Simulation summary

According to DFT (r2SCAN), Pd5PbP [P4/mmm] has a ρλ along the worst axis of 16.2 ×10⁻¹⁶ Ω m².